Relaxed structures from a DFT study of the ligand transfer F* + Ga(NMe2)3 → NMe2* + GaF(NMe2)2, which hands NMe2 to a top Si atom (originally bonded to 3 N and 1 F) on β-Si3N4(0001) with 6.0 F and 6.0 NH per nm²

They can include metastable forms and reference structures, such as a clean host or a free molecule. Learned potentials proposed many of the starting structures, and made any amorphous part.

A slab (C6F9GaH45N63Si45), relaxed in r2SCAN+rVV10 with the first 60 atoms held:
169
Lattice="13.1581 0 0 -6.5791 11.3953 0 0 0 27.5" pbc="T T F"
H 10.907 0.976 6
H 6.859 1.361 6
H 1.971 1.461 6
H 4.328 4.775 6
H 0.28 5.159 6
H 8.55 5.26 6
H -2.251 8.573 6
H 6.859 8.958 6
H 1.971 9.058 6
H 4.546 1.866 6.36
H -0.657 2.727 6.36
H 9.269 3.005 6.359
H -2.033 5.664 6.36
H 5.922 6.525 6.36
H 2.689 6.803 6.359
H 4.546 9.463 6.36
H -0.657 10.323 6.36
H -3.89 10.602 6.359
N 8.772 0 7.197
Si 10.487 0.212 7.197
Si 7.731 1.379 7.197
Si 1.52 2.207 7.197
N -0.203 2.392 7.197
N 4.609 2.426 7.197
N 8.752 2.779 7.197
N 2.193 3.798 7.197
Si 3.908 4.011 7.197
Si 1.152 5.177 7.197
Si 8.099 6.006 7.197
N -1.97 6.225 7.197
N 6.376 6.191 7.197
N 2.173 6.577 7.197
N -4.386 7.597 7.197
Si -2.672 7.809 7.197
Si 7.731 8.975 7.197
Si 1.52 9.804 7.197
N -0.203 9.989 7.197
N 4.609 10.023 7.197
N -4.406 10.375 7.197
N 4.386 0 8.649
N 10.985 1.02 8.649
N 1.97 1.372 8.649
N 6.783 1.406 8.649
Si 5.059 1.591 8.649
Si -1.152 2.42 8.649
Si 9.251 3.586 8.649
N -2.193 3.799 8.649
N 4.406 4.818 8.649
N 0.203 5.205 8.649
N 8.549 5.171 8.649
Si -1.52 5.389 8.649
Si 5.427 6.218 8.649
Si 2.672 7.384 8.649
N 4.386 7.597 8.649
N -2.173 8.617 8.649
N 1.97 8.969 8.649
N 6.782 9.003 8.649
Si 5.059 9.188 8.649
Si -1.152 10.017 8.649
Si -3.908 11.183 8.649
N 8.771 0 10.103
Si 10.488 0.201 10.09
Si 7.738 1.386 10.092
Si 1.511 2.212 10.09
N -0.218 2.388 10.104
N 4.622 2.416 10.104
N 8.753 2.795 10.103
N 2.194 3.799 10.104
Si 3.911 4.001 10.093
Si 1.161 5.184 10.092
Si 8.088 6.01 10.092
N -1.959 6.214 10.103
N 6.36 6.185 10.105
N 2.178 6.592 10.105
N -4.387 7.597 10.104
Si -2.67 7.799 10.092
Si 7.738 8.983 10.093
Si 1.509 9.808 10.092
N -0.219 9.985 10.105
N 4.621 10.012 10.105
N -4.403 10.391 10.105
N 10.948 1.029 11.531
N 1.996 1.4 11.533
N 6.791 1.373 11.536
N 4.372 4.825 11.539
N 0.214 5.169 11.534
N 8.575 5.198 11.535
N -2.208 8.624 11.537
N 1.995 8.996 11.537
N 6.794 8.97 11.538
Si 5.075 1.589 11.573
Si -1.163 2.405 11.57
Si 9.245 3.603 11.568
Si -1.502 5.384 11.567
Si 5.417 6.204 11.572
Si 2.666 7.401 11.572
Si 5.077 9.189 11.574
Si -1.163 10.003 11.572
Si -3.915 11.199 11.572
N 4.385 -0.001 11.674
N -2.193 3.797 11.668
N 4.387 7.599 11.678
N -0.143 2.348 12.946
N 4.606 2.496 12.948
N 8.689 2.746 12.941
N 6.441 6.154 12.945
N -1.97 6.29 12.94
N 2.106 6.544 12.947
N -0.142 9.951 12.947
N 4.617 10.106 12.949
N -4.472 10.342 12.95
Si 10.459 0.236 12.974
Si 7.729 1.354 12.979
Si 1.542 2.225 12.97
Si 3.886 4.027 12.986
Si 1.145 5.151 12.981
Si 8.128 6.016 12.981
Si -2.689 7.821 12.98
Si 7.729 8.945 12.982
Si 1.544 9.815 12.981
N 8.77 0 13.13
N 2.191 3.801 13.138
N -4.382 7.597 13.136
H 4.599 1.959 13.808
H -0.604 2.549 13.826
H 9.127 3.032 13.808
H -1.933 5.771 13.808
H 5.976 6.394 13.811
H 2.542 6.83 13.815
H 4.636 9.582 13.815
H -0.609 10.2 13.811
H -4.008 10.607 13.812
F 10.903 1.106 14.235
F 2.047 1.389 14.238
F 4.355 4.878 14.249
F 0.174 5.132 14.245
F 6.783 1.342 14.26
F 8.624 5.196 14.255
F -2.213 8.644 14.258
F 6.767 8.916 14.254
F 2.047 8.999 14.255
H -2.196 11.237 14.861
H -6.313 11.001 15.827
C 4.518 0.18 15.909
H 4.877 1.209 15.873
H -3.979 9.594 15.979
H 2.664 5.1 16.123
H 11.872 0.319 16.264
H -1.252 10.961 16.333
H 1.191 4.156 16.367
C 12.886 0.116 16.627
N 3.316 0.084 16.693
H 4.883 4.039 16.801
C 2.17 4.38 16.792
Ga 2.203 1.524 16.858
N 2.958 3.178 16.929
C -3.705 10.12 16.909
N 0.389 1.355 16.985
H -2.912 9.524 17.381
H -1.338 2.442 17.51
C 4.271 3.429 17.481
H 6.213 10.813 17.475
H -4.574 10.1 17.567
H 4.801 2.494 17.668
H 2.017 4.892 17.757
C -0.376 2.13 17.94
H 0.168 3.029 18.234
H 4.212 3.969 18.439
H -0.602 1.562 18.856

A slab (C6F9GaH45N63Si45), relaxed in r2SCAN+rVV10 with the first 60 atoms held:
169
Lattice="13.1581 0 0 -6.5791 11.3953 0 0 0 27.5" pbc="T T F"
H 10.907 0.976 6
H 6.859 1.361 6
H 1.971 1.461 6
H 4.328 4.775 6
H 0.28 5.159 6
H 8.55 5.26 6
H -2.251 8.573 6
H 6.859 8.958 6
H 1.971 9.058 6
H 4.546 1.866 6.36
H -0.657 2.727 6.36
H 9.269 3.005 6.359
H -2.033 5.664 6.36
H 5.922 6.525 6.36
H 2.689 6.803 6.359
H 4.546 9.463 6.36
H -0.657 10.323 6.36
H -3.89 10.602 6.359
N 8.772 0 7.197
Si 10.487 0.212 7.197
Si 7.731 1.379 7.197
Si 1.52 2.207 7.197
N -0.203 2.392 7.197
N 4.609 2.426 7.197
N 8.752 2.779 7.197
N 2.193 3.798 7.197
Si 3.908 4.011 7.197
Si 1.152 5.177 7.197
Si 8.099 6.006 7.197
N -1.97 6.225 7.197
N 6.376 6.191 7.197
N 2.173 6.577 7.197
N -4.386 7.597 7.197
Si -2.672 7.809 7.197
Si 7.731 8.975 7.197
Si 1.52 9.804 7.197
N -0.203 9.989 7.197
N 4.609 10.023 7.197
N -4.406 10.375 7.197
N 4.386 0 8.649
N 10.985 1.02 8.649
N 1.97 1.372 8.649
N 6.783 1.406 8.649
Si 5.059 1.591 8.649
Si -1.152 2.42 8.649
Si 9.251 3.586 8.649
N -2.193 3.799 8.649
N 4.406 4.818 8.649
N 0.203 5.205 8.649
N 8.549 5.171 8.649
Si -1.52 5.389 8.649
Si 5.427 6.218 8.649
Si 2.672 7.384 8.649
N 4.386 7.597 8.649
N -2.173 8.617 8.649
N 1.97 8.969 8.649
N 6.782 9.003 8.649
Si 5.059 9.188 8.649
Si -1.152 10.017 8.649
Si -3.908 11.183 8.649
N 8.771 0 10.104
Si 10.487 0.201 10.09
Si 7.738 1.386 10.092
Si 1.511 2.21 10.09
N -0.217 2.387 10.104
N 4.621 2.416 10.104
N 8.755 2.794 10.102
N 2.194 3.798 10.103
Si 3.91 4 10.093
Si 1.161 5.184 10.091
Si 8.088 6.01 10.091
N -1.959 6.214 10.102
N 6.36 6.186 10.104
N 2.178 6.593 10.105
N -4.386 7.598 10.103
Si -2.67 7.799 10.091
Si 7.739 8.984 10.093
Si 1.508 9.808 10.092
N -0.219 9.985 10.104
N 4.621 10.012 10.105
N -4.402 10.392 10.108
N 10.948 1.029 11.531
N 1.995 1.399 11.533
N 6.791 1.376 11.537
N 4.371 4.826 11.537
N 0.214 5.17 11.534
N 8.574 5.197 11.534
N -2.207 8.624 11.535
N 1.993 8.996 11.537
N 6.795 8.972 11.537
Si 5.074 1.59 11.573
Si -1.164 2.406 11.569
Si 9.245 3.603 11.567
Si -1.503 5.385 11.566
Si 5.417 6.205 11.572
Si 2.666 7.402 11.572
Si 5.079 9.189 11.574
Si -1.163 10.004 11.571
Si -3.916 11.196 11.581
N 4.385 0 11.677
N -2.193 3.797 11.666
N 4.387 7.6 11.677
N -0.144 2.35 12.945
N 4.605 2.499 12.948
N 8.691 2.747 12.941
N 6.44 6.15 12.944
N -1.97 6.291 12.939
N 2.106 6.545 12.946
N -0.142 9.956 12.945
N 4.617 10.106 12.949
Si 10.46 0.236 12.975
Si 7.729 1.356 12.979
Si 1.541 2.227 12.967
Si 3.884 4.029 12.984
Si 1.144 5.153 12.98
Si 8.127 6.015 12.98
Si -2.692 7.82 12.977
Si 7.731 8.946 12.982
Si 1.544 9.817 12.981
N -4.468 10.341 12.962
N 8.77 0.002 13.131
N 2.19 3.803 13.133
N -4.383 7.595 13.13
H 4.578 1.963 13.808
H -0.607 2.55 13.823
H 9.135 3.028 13.807
H -1.939 5.77 13.807
H 5.977 6.4 13.809
H 2.544 6.83 13.813
H 4.636 9.582 13.815
H -0.602 10.247 13.8
H -4.03 10.614 13.841
F 10.904 1.106 14.237
F 2.049 1.389 14.23
F 4.351 4.883 14.246
F 0.178 5.135 14.248
F 6.759 8.894 14.246
F 6.782 1.343 14.259
F 8.625 5.197 14.255
F -2.222 8.642 14.257
F 2.047 9 14.255
H -1.548 10.441 15.614
H 4.865 0.813 15.655
H 6.947 10.698 15.839
H 11.954 0.059 16.112
H 2.674 4.863 16.102
H 1.224 3.866 16.25
C -1.909 11.29 16.209
N -3.321 11.143 16.486
H -3.33 9.041 16.588
C 6.352 11.248 16.567
C 2.182 4.097 16.717
Ga 2.243 1.253 16.794
N 3.007 2.913 16.813
H 4.868 3.896 16.762
N 0.431 1.088 16.933
H -1.285 11.315 17.118
C -3.599 9.91 17.202
H 11.845 2.191 17.346
C 4.302 3.196 17.393
H -4.659 9.834 17.447
H 6.172 10.589 17.433
H 4.894 2.287 17.496
H 1.982 4.555 17.7
C -0.369 1.896 17.826
H 0.16 2.805 18.114
H -3.029 9.832 18.142
H 4.219 3.654 18.391
H -0.637 1.357 18.75

A slab (C6F9GaH45N63Si45), relaxed in r2SCAN+rVV10 with the first 60 atoms held:
169
Lattice="13.1581 0 0 -6.5791 11.3953 0 0 0 27.5" pbc="T T F"
H 10.907 0.976 6
H 6.859 1.361 6
H 1.971 1.461 6
H 4.328 4.775 6
H 0.28 5.159 6
H 8.55 5.26 6
H -2.251 8.573 6
H 6.859 8.958 6
H 1.971 9.058 6
H 4.546 1.866 6.36
H -0.657 2.727 6.36
H 9.269 3.005 6.359
H -2.033 5.664 6.36
H 5.922 6.525 6.36
H 2.689 6.803 6.359
H 4.546 9.463 6.36
H -0.657 10.323 6.36
H -3.89 10.602 6.359
N 8.772 0 7.197
Si 10.487 0.212 7.197
Si 7.731 1.379 7.197
Si 1.52 2.207 7.197
N -0.203 2.392 7.197
N 4.609 2.426 7.197
N 8.752 2.779 7.197
N 2.193 3.798 7.197
Si 3.908 4.011 7.197
Si 1.152 5.177 7.197
Si 8.099 6.006 7.197
N -1.97 6.225 7.197
N 6.376 6.191 7.197
N 2.173 6.577 7.197
N -4.386 7.597 7.197
Si -2.672 7.809 7.197
Si 7.731 8.975 7.197
Si 1.52 9.804 7.197
N -0.203 9.989 7.197
N 4.609 10.023 7.197
N -4.406 10.375 7.197
N 4.386 0 8.649
N 10.985 1.02 8.649
N 1.97 1.372 8.649
N 6.783 1.406 8.649
Si 5.059 1.591 8.649
Si -1.152 2.42 8.649
Si 9.251 3.586 8.649
N -2.193 3.799 8.649
N 4.406 4.818 8.649
N 0.203 5.205 8.649
N 8.549 5.171 8.649
Si -1.52 5.389 8.649
Si 5.427 6.218 8.649
Si 2.672 7.384 8.649
N 4.386 7.597 8.649
N -2.173 8.617 8.649
N 1.97 8.969 8.649
N 6.782 9.003 8.649
Si 5.059 9.188 8.649
Si -1.152 10.017 8.649
Si -3.908 11.183 8.649
N 8.772 0 10.103
Si 10.489 0.202 10.092
Si 7.739 1.386 10.092
Si 1.51 2.211 10.091
N -0.218 2.388 10.103
N 4.622 2.417 10.104
N 8.755 2.794 10.104
N 2.193 3.798 10.106
Si 3.91 4.001 10.091
Si 1.16 5.184 10.092
Si 8.089 6.009 10.093
N -1.959 6.214 10.104
N 6.361 6.185 10.104
N 2.177 6.592 10.104
N -4.386 7.597 10.104
Si -2.67 7.799 10.092
Si 7.739 8.982 10.093
Si 1.51 9.808 10.092
N -0.218 9.985 10.104
N 4.62 10.012 10.105
N -4.402 10.391 10.104
N 10.95 1.029 11.535
N 1.998 1.4 11.534
N 6.792 1.371 11.535
N 4.368 4.829 11.534
N 0.213 5.167 11.534
N 8.575 5.197 11.536
N -2.209 8.627 11.536
N 1.996 8.995 11.535
N 6.792 8.968 11.536
Si 5.076 1.592 11.572
Si -1.16 2.405 11.571
Si 9.244 3.601 11.572
Si -1.503 5.387 11.571
Si 5.417 6.205 11.571
Si 2.664 7.399 11.571
Si 5.076 9.186 11.572
Si -1.161 10.004 11.572
Si -3.913 11.199 11.571
N 4.387 0.002 11.678
N -2.192 3.797 11.677
N 4.385 7.597 11.677
N -0.136 2.348 12.945
N 4.615 2.507 12.945
N 8.683 2.745 12.946
N 6.44 6.152 12.944
N -1.967 6.3 12.944
N 2.1 6.542 12.945
N -0.139 9.946 12.946
N 4.615 10.1 12.946
N -4.472 10.34 12.945
Si 10.464 0.232 12.979
Si 7.726 1.349 12.979
Si 1.551 2.215 12.98
Si 3.886 4.035 12.981
Si 1.143 5.146 12.981
Si 8.126 6.016 12.981
Si -2.694 7.828 12.981
Si 7.726 8.946 12.981
Si 1.548 9.815 12.978
N 8.773 0 13.128
N 2.193 3.798 13.15
N -4.386 7.597 13.135
H 4.632 1.985 13.813
H -0.596 2.598 13.812
H 9.125 3.027 13.813
H -1.943 5.776 13.81
H 5.975 6.399 13.809
H 2.542 6.819 13.813
H 4.641 9.577 13.813
H -0.604 10.188 13.813
H -4.029 10.622 13.811
F 2.072 1.386 14.239
F 4.344 4.9 14.239
F 0.165 5.11 14.239
F 10.914 1.078 14.252
F 6.768 1.315 14.252
F 8.625 5.197 14.255
F -2.233 8.669 14.256
F 6.767 8.924 14.255
F 2.056 9.001 14.252
H -0.166 1.483 15.723
H 5.392 2.91 15.731
H 1.35 7.001 15.726
H 4.071 1.798 16.161
H -0.477 3.179 16.166
H 2.98 6.429 16.156
C 1.978 6.627 16.549
C -0.15 2.209 16.55
C 4.746 2.564 16.552
H 1.798 0.331 16.707
H 5.414 5.179 16.709
H -0.618 5.875 16.729
N 1.162 2.307 17.141
N 4.003 3.655 17.133
Ga 2.194 3.799 17.051
N 1.416 5.439 17.144
H -0.902 1.868 17.278
H 5.407 2.081 17.288
H 2.062 7.448 17.277
C 1.681 1.025 17.556
C 4.854 4.743 17.553
C 0.05 5.627 17.57
H 2.651 1.139 18.041
H 4.266 5.535 18.019
H -0.331 4.726 18.055
H 1.003 0.542 18.275
H 5.595 4.401 18.289
H -0.024 6.45 18.294

A slab (C2F8H33N61Si45), relaxed in r2SCAN+rVV10 with the first 60 atoms held:
149
Lattice="13.1581 0 0 -6.5791 11.3953 0 0 0 27.5" pbc="T T F"
H 10.907 0.976 6
H 6.859 1.361 6
H 1.971 1.461 6
H 4.328 4.775 6
H 0.28 5.159 6
H 8.55 5.26 6
H -2.251 8.573 6
H 6.859 8.958 6
H 1.971 9.058 6
H 4.546 1.866 6.36
H -0.657 2.727 6.36
H 9.269 3.005 6.359
H -2.033 5.664 6.36
H 5.922 6.525 6.36
H 2.689 6.803 6.359
H 4.546 9.463 6.36
H -0.657 10.323 6.36
H -3.89 10.602 6.359
N 8.772 0 7.197
Si 10.487 0.212 7.197
Si 7.731 1.379 7.197
Si 1.52 2.207 7.197
N -0.203 2.392 7.197
N 4.609 2.426 7.197
N 8.752 2.779 7.197
N 2.193 3.798 7.197
Si 3.908 4.011 7.197
Si 1.152 5.177 7.197
Si 8.099 6.006 7.197
N -1.97 6.225 7.197
N 6.376 6.191 7.197
N 2.173 6.577 7.197
N -4.386 7.597 7.197
Si -2.672 7.809 7.197
Si 7.731 8.975 7.197
Si 1.52 9.804 7.197
N -0.203 9.989 7.197
N 4.609 10.023 7.197
N -4.406 10.375 7.197
N 4.386 0 8.649
N 10.985 1.02 8.649
N 1.97 1.372 8.649
N 6.783 1.406 8.649
Si 5.059 1.591 8.649
Si -1.152 2.42 8.649
Si 9.251 3.586 8.649
N -2.193 3.799 8.649
N 4.406 4.818 8.649
N 0.203 5.205 8.649
N 8.549 5.171 8.649
Si -1.52 5.389 8.649
Si 5.427 6.218 8.649
Si 2.672 7.384 8.649
N 4.386 7.597 8.649
N -2.173 8.617 8.649
N 1.97 8.969 8.649
N 6.782 9.003 8.649
Si 5.059 9.188 8.649
Si -1.152 10.017 8.649
Si -3.908 11.183 8.649
Si 10.488 0.201 10.09
Si 7.739 1.381 10.089
Si 1.51 2.201 10.116
N -0.219 2.384 10.101
N 4.62 2.415 10.103
N 8.752 2.792 10.101
N 2.193 3.792 10.105
Si 3.906 4 10.088
Si 1.161 5.178 10.091
Si 8.089 6.011 10.091
N -1.959 6.214 10.103
N 6.362 6.19 10.102
N 2.178 6.589 10.102
N -4.385 7.599 10.106
Si -2.668 7.798 10.091
Si 7.742 8.987 10.09
Si 1.509 9.805 10.092
N -0.218 9.982 10.104
N 4.623 10.013 10.105
N -4.403 10.396 10.105
N 2.193 11.392 10.103
N 10.945 1.029 11.533
N 6.793 1.362 11.532
N 4.37 4.834 11.526
N 0.215 5.167 11.533
N 8.568 5.193 11.534
N -2.203 8.618 11.537
N 1.994 8.991 11.536
N 6.796 8.972 11.536
N 1.975 1.395 11.579
Si 5.077 1.585 11.564
Si -1.167 2.411 11.561
Si 9.24 3.6 11.565
Si -1.5 5.384 11.567
Si 5.418 6.207 11.567
Si 2.665 7.395 11.569
Si 5.079 9.188 11.571
Si -1.164 10.001 11.569
Si -3.919 11.208 11.575
N 10.957 3.801 11.662
N 4.387 7.6 11.677
N -2.194 11.393 11.673
N -0.163 2.377 12.934
N 4.636 2.509 12.934
N 8.685 2.739 12.941
N 6.438 6.152 12.943
N -1.96 6.292 12.947
N 2.108 6.533 12.941
N -0.143 9.945 12.946
N 4.62 10.104 12.947
N -4.442 10.309 12.937
Si 10.458 0.233 12.975
Si 7.726 1.345 12.975
Si 3.888 4.027 12.963
Si 1.155 5.13 12.975
Si 8.123 6.005 12.981
Si -2.689 7.818 12.979
Si 7.736 8.93 12.973
Si 1.543 9.809 12.979
Si 1.526 2.195 13.082
N 2.206 3.789 13.124
N 8.778 7.581 13.137
N 2.19 11.389 13.133
H 4.768 2.025 13.812
H -0.645 2.619 13.791
H 9.129 3.021 13.806
H -1.931 5.767 13.811
H 5.972 6.4 13.807
H 2.553 6.811 13.807
H 4.602 9.564 13.804
H -0.608 10.187 13.811
H -3.926 10.541 13.776
F 4.357 4.862 14.245
F 6.77 8.903 14.246
F 10.908 1.073 14.256
F 6.768 1.323 14.254
F 0.199 5.113 14.254
F 8.617 5.183 14.256
F -2.237 8.664 14.256
F 2.047 8.992 14.253
H 0.179 0.156 14.431
N 1.838 1.448 14.588
C 0.9 0.496 15.168
H 3.278 2.824 15.295
C 2.836 1.864 15.555
H -5.162 11.008 15.565
H 3.64 1.122 15.673
H 0.354 0.957 16.002
H 2.369 1.991 16.538

A slab (C6F9GaH45N63Si45), relaxed in r2SCAN+rVV10 with the first 60 atoms held:
169
Lattice="13.1581 0 0 -6.5791 11.3953 0 0 0 27.5" pbc="T T F"
H 10.907 0.976 6
H 6.859 1.361 6
H 1.971 1.461 6
H 4.328 4.775 6
H 0.28 5.159 6
H 8.55 5.26 6
H -2.251 8.573 6
H 6.859 8.958 6
H 1.971 9.058 6
H 4.546 1.866 6.36
H -0.657 2.727 6.36
H 9.269 3.005 6.359
H -2.033 5.664 6.36
H 5.922 6.525 6.36
H 2.689 6.803 6.359
H 4.546 9.463 6.36
H -0.657 10.323 6.36
H -3.89 10.602 6.359
N 8.772 0 7.197
Si 10.487 0.212 7.197
Si 7.731 1.379 7.197
Si 1.52 2.207 7.197
N -0.203 2.392 7.197
N 4.609 2.426 7.197
N 8.752 2.779 7.197
N 2.193 3.798 7.197
Si 3.908 4.011 7.197
Si 1.152 5.177 7.197
Si 8.099 6.006 7.197
N -1.97 6.225 7.197
N 6.376 6.191 7.197
N 2.173 6.577 7.197
N -4.386 7.597 7.197
Si -2.672 7.809 7.197
Si 7.731 8.975 7.197
Si 1.52 9.804 7.197
N -0.203 9.989 7.197
N 4.609 10.023 7.197
N -4.406 10.375 7.197
N 4.386 0 8.649
N 10.985 1.02 8.649
N 1.97 1.372 8.649
N 6.783 1.406 8.649
Si 5.059 1.591 8.649
Si -1.152 2.42 8.649
Si 9.251 3.586 8.649
N -2.193 3.799 8.649
N 4.406 4.818 8.649
N 0.203 5.205 8.649
N 8.549 5.171 8.649
Si -1.52 5.389 8.649
Si 5.427 6.218 8.649
Si 2.672 7.384 8.649
N 4.386 7.597 8.649
N -2.173 8.617 8.649
N 1.97 8.969 8.649
N 6.782 9.003 8.649
Si 5.059 9.188 8.649
Si -1.152 10.017 8.649
Si -3.908 11.183 8.649
N 8.771 0 10.103
Si 10.487 0.2 10.089
Si 7.737 1.386 10.092
Si 1.51 2.21 10.089
N -0.218 2.387 10.103
N 4.621 2.415 10.105
N 8.754 2.794 10.102
N 2.194 3.798 10.104
Si 3.911 4 10.092
Si 1.161 5.184 10.092
Si 8.088 6.011 10.091
N -1.96 6.213 10.102
N 6.36 6.187 10.104
N 2.178 6.593 10.105
N -4.387 7.598 10.103
Si -2.67 7.799 10.09
Si 7.739 8.986 10.094
Si 1.508 9.808 10.092
N -0.219 9.986 10.104
N 4.621 10.012 10.105
N -4.401 10.393 10.108
N 10.948 1.028 11.53
N 1.993 1.398 11.534
N 6.791 1.376 11.537
N 4.371 4.826 11.536
N 0.215 5.17 11.535
N 8.573 5.198 11.534
N -2.205 8.623 11.533
N 1.992 8.997 11.538
N 6.797 8.977 11.542
Si 5.074 1.589 11.574
Si -1.165 2.405 11.567
Si 9.244 3.604 11.565
Si -1.502 5.383 11.564
Si 5.416 6.206 11.571
Si 2.666 7.403 11.572
Si 5.08 9.19 11.575
Si -1.164 10.004 11.571
Si -3.914 11.195 11.583
N 4.386 0.001 11.674
N 10.965 3.797 11.663
N 4.387 7.601 11.677
N -0.146 2.354 12.943
N 4.605 2.498 12.95
N 8.693 2.748 12.94
N 6.44 6.154 12.943
N -1.971 6.287 12.937
N 2.106 6.546 12.946
N -0.145 9.957 12.947
N 4.615 10.107 12.95
Si 10.457 0.237 12.974
Si 7.729 1.359 12.978
Si 1.538 2.23 12.963
Si 3.886 4.029 12.983
Si 1.145 5.154 12.983
Si 8.126 6.016 12.98
Si -2.691 7.816 12.972
Si 7.736 8.951 12.986
Si 1.54 9.817 12.981
N -4.456 10.34 12.967
N 8.767 0.002 13.131
N 2.191 3.803 13.135
N -4.383 7.595 13.132
H 4.587 1.974 13.817
H -0.606 2.568 13.819
H 9.134 3.031 13.806
H -1.938 5.768 13.806
H 5.977 6.404 13.807
H 2.545 6.831 13.813
H 4.628 9.58 13.814
H -0.61 10.227 13.806
H -3.989 10.587 13.842
F 10.899 1.111 14.232
F 2.032 1.382 14.228
F 4.358 4.894 14.236
F -2.212 8.634 14.249
F 6.784 1.357 14.262
F 0.186 5.133 14.256
F 8.622 5.196 14.255
F 6.769 8.909 14.256
F 2.043 9.001 14.257
H 6.734 11.07 15.565
H 5.163 0.444 15.667
H -1.416 10.073 15.822
H 2.922 4.814 16.144
H 11.928 0.487 16.297
N -3.248 10.994 16.27
C -1.794 11.004 16.258
H 1.474 3.821 16.364
H -3.435 8.902 16.389
C 12.941 0.116 16.492
H 5.145 3.796 16.521
Ga 2.447 1.186 16.629
N 3.292 2.811 16.667
C 2.479 4.01 16.745
N 0.636 1.2 16.925
C -3.749 9.798 16.937
H -4.838 9.804 16.973
H 5.235 2.133 17.114
C 4.64 3.045 17.144
H 6.268 10.705 17.241
H -1.349 11.077 17.264
H -0.869 2.363 17.831
H 2.39 4.39 17.775
H -3.376 9.696 17.969
C 0.092 1.889 18.077
H 4.655 3.421 18.179
H 0.77 2.672 18.42
H -0.092 1.211 18.926
